Simulation summary

SnPbSTe (Pm), 1 + 1 superlattice
functional: PBE
highest zone-centre vibration of the computed cell: 178.1 cm⁻¹

ordered Al0.5Ga0.5P0.25As0.5Sb0.25 (Amm2, No. 38), 1/1 superlattice
functional: GFN1-xTB (tight binding)
highest zone-centre vibration of the computed cell: 365.4 cm⁻¹